DFT results

* PtCo₂Ti (P4₂/mmc, #131), neutral platinum-on-titanium antisite defect (Pt_{Ti}), 32-atom host supercell, chemical potentials taken from the elemental phases: GGA-PBEsol formation energy 2.49 eV
* HfV2O7 (Pa-3), C substituting for O (next to 2 V), 1 in 28: optB88-vdW net μ_spin per cell 2 Bohr magnetons
* Rh₉Nb₂Sc (P4/mmm, #123), neutral nitrogen in an interstitial position (Nᵢ), 48-atom host supercell, chemical potentials taken from the elemental phases: r²SCAN formation energy 0.09 eV
* Au₅Lu₃ (P6̄2m, #189): HSE calculated E_g 0.00 eV
* Ga₄V₂Sc (I4/mmm, #139), (101) slab, 8.0 Å thick film: r²SCAN mean nearest-neighbour distance 2.562 Å, slab thickness d between the centres of the outermost atoms 6.522 Å, minimum atomic pair distance r_min 2.345 Å
* BiPd₄BaP₂ (P4/mmm, #123), lead substituting for bismuth (Pb_{Bi}), 1 out of 4: GGA-PBEsol substitutional energy 0.02 eV
* AgKC₂ (P4/mmm, #123), (110) slab, 6.0 Å thick film: HSE06+BSE E_B of the lowest-lying direct exciton 1.960 eV, energy of the first bright exciton 2.720 eV
* SnInZn (F4̄3m, #216), (110) slab, 9.3 Å thick film: HISS (remark: doubtful) D(E) averaged from about 0.2 eV below to about 0.2 eV above E_F 0.388 states/eV per atom
* BiMnMg₁₄ (P6̄m2, #187), neutral magnesium-site vacancy (V_{Mg}) (next to 12 Mg), cell size N_atoms = 32: r²SCAN D(E) averaged from about 0.4 eV below to about 0.4 eV above E_F 0.435 states/eV per atom, degree of spin polarisation around E_F -11.85 %, net μ_spin per cell 7.86 Bohr magnetons, largest single-site spin moment (m_max) 4.378 Bohr magnetons
* B₅N₄P (Imm2, #44): GGA-PBEsol volume per atom 6.9 Å³/atom
* Mn₂PuSi₂ (I4/mmm, #139), (100) slab, 7.6 Å thick film: GGA-PBEsol D(E) averaged from about 0.2 eV below to about 0.2 eV above E_F 1.918 states/eV per atom, degree of spin polarisation around E_F 62.25 %, largest single-site spin moment (m_max) 4.973 Bohr magnetons
* PdWNb₆ (I4/mmm, #139), (100) slab, 11.4 Å thick film: GGA-PBEsol WF 4.45 eV
* Ca₅Sr₂Ba₅ (C2/m, #12), potassium substituting for strontium (K_{Sr}), 1 out of 6: AM05 D(E) averaged from about 0.4 eV below to about 0.4 eV above E_F 1.220 states/eV per atom
* Pb₆Te₃Se₂S (Pmm2, #25): r2SCAN+rVV10 (remark: doubtful: the cell and its end members may not have kept one structure) enthalpy of mixing ΔH_mix from the Pmmm end members Pb₂TeSe and Pb₂TeS 3.21 meV atom⁻¹
* ZnHg₃CdTe₅ (Imm2, #44): Stillinger-Weber (force field) volume per atom 32.6 Å³/atom
* Rh₃Ru (P4/mmm, #123), (110) slab, 5.7 Å thick film: SCAN+rVV10 (remark: doubtful: it includes the strain energy of another functional's geometry) surface energy 3.17 J m⁻²
* Fe₃MnN₄ (I4̄2m, #121), cobalt substituting for manganese (Co_{Mn}), 1 out of 4: GGA-PBEsol substitutional energy 0.61 eV
* CoCr₅ (Cmmm, #65): GGA-PBEsol (remark: doubtful) E_form 0.07 eV per atom
* Al2TeSeS3 (Cm): PBEsol+D3 (remark: doubtful: it includes the strain energy of another functional's geometry) enthalpy of mixing ΔH_mix from the C2/m end members Al₂Te₂S₃ and Al₂Se₂S₃ -0.280 meV atom⁻¹
* SnNbTi₂ (P4₂/mmc, #131), arsenic substituting for tin (As_{Sn}), 1 out of 8: r²SCAN D(E) averaged from about 0.4 eV below to about 0.4 eV above E_F 1.257 states/eV per atom
* laurionite-type HPbOI, (010) slab, 6.3 Å thick film: HSE calculated E_g 3.76 eV
* WMn4Ru (F-43m), Hf substituting for W, 1 in 4: MACE-MPA-0 (machine-learned potential) substitutional energy -0.40 eV
* RuRh2Pd (P4/mmm): LDA (remark: doubtful: it includes the strain energy of another functional's geometry) E_form 0.04 eV per atom
* W₄NbS₁₀ (Cm, #8): r2SCAN+D3(BJ) volume per atom 18.1 Å³/atom
* SnVW₂S₈ (Imm2, #44), neutral vanadium-on-tungsten antisite defect, cell size N_atoms = 24: r2SCAN+rVV10 D(E) averaged from about 0.4 eV below to about 0.4 eV above E_F 0.318 states/eV per atom, degree of spin polarisation around E_F 23.70 %, net μ_spin per cell 2.455 Bohr magnetons, largest single-site spin moment (m_max) 1.221 Bohr magnetons
* KTaO3 (R-3), (10-11) surface, 13.6 Å film: PET-OMAD-S+D3(BJ) (machine-learned potential) surface energy 0.87 J m⁻²
* Sn₂CdI₆ (C2/m, #12), 2D sheet, N = 2 layers: TASK ionisation energy 5.95 eV
* GaIn₆As₂PSb₄ (Cm, #8): PET-MAD-S 1.6+D3(BJ) (machine-learned potential) volume per atom 30.1 Å³/atom
* MnCo3 (P-6m2), (11-20) surface, 4.9 Å film: r²SCAN surface energy 1.88 J m⁻²
* VTa₃ (Fm3̄m, #225), (110) slab, 9.1 Å thick film: r²SCAN mean nearest-neighbour distance 2.688 Å, slab thickness d between the centres of the outermost atoms 6.792 Å, minimum atomic pair distance r_min 2.642 Å
* Ti₂CSb (P6₃/mmc, #194), (101̄0) slab, 11.1 Å thick film: GGA-PBEsol (remark: doubtful: the cell isn't fully relaxed) calculated E_g 0.00 eV
* Rb₃OI (P6₃/mmc, #194), (112̄0) slab, 11.6 Å thick film: r2SCAN+D4 electron affinity (EA) 0.80 eV